With r²SCAN+rVV10, we obtain for a CsNaZnTe2(11-1) slab (C2/c, #15) (remark: perhaps lowered by a distortion) a γ_surf of 0.2 J m-2.